Computed values

Crystal & Symmetry & Case & Method & Result \\
\hline
orthorhombic GaAl$_{4}$Sb$_{5}$ & Imm2, no. 44 & - & Boltzmann equation in r²SCAN+rVV10 & relative coherence contribution to the lattice thermal conductivity at 300 K (BTE, r2SCAN) 0.46 %; lattice thermal conductivity anisotropy ratio κ$_{max}$/κ$_{min}$ at 300 K (BTE, r2SCAN) 1.28; lattice thermal conductivity along the least conductive direction at 300 K (BTE, r2SCAN) 32.62 W/(m K); average phonon linewidth-to-frequency ratio at 300 K from the Boltzmann transport equation with r2SCAN 0.32 %; mean phonon thermal conductivity κ$_{ph}$ at 300 K calculated using r2SCAN with van der Waals corrections 37.0 W/(m K) \\
cubic In$_{3}$GaP$_{4}$ & P-43m, no. 215 & (110) surface & r2SCAN & specific surface energy 0.7 J/m2 \\